{"formula": "oxygen vacancy near the a-SiO2/β-Ga2O3(-201) interface", "case": "distance to interface 2 = 5.8 Å, in a-SiO2, Si coordination number 2", "xc": "HSE06", "remark": "one site in one model; a metastable level; not converged with the cell's size; this method missed its lab check", "E(+1/0) − EV, with EV of amorphous SiO2 [eV]": 2.34, "thermodynamic transition level (+1/0), energy below the conduction band minimum of amorphous SiO2 [eV]": 5.13}
{"formula": "interstitial Na near the interface of SiO2 on Si3N4", "case": "4.4 Å into the amorphous Si3N4 from interface 2, bonded to 4 N at charge +1, bonded to 4 N at charge -1", "xc": "HSE06", "remark": "one site in one model; a metastable level; this method missed its lab check", "E(0/-1) − EV, with EV of amorphous SiO2 [eV]": 3.96, "thermodynamic transition level (0/-1), energy below the conduction band minimum of amorphous SiO2 [eV]": 3.51}
{"formula": "extra O atom at an interstitial site near the amorphous HfO2/amorphous SiO2 interface", "case": "site in a-HfO2 at 6.0 Å from interface no. 1, bound to 2 O in the +2 state and to 3 Hf in the -2 state", "xc": "HSE06", "remark": "one site in one model; this method missed its lab check", "E(+1/0) − EV, with EV of amorphous SiO2 [eV]": 2.15, "thermodynamic transition level (+1/0), energy below the conduction band minimum of amorphous SiO2 [eV]": 5.32}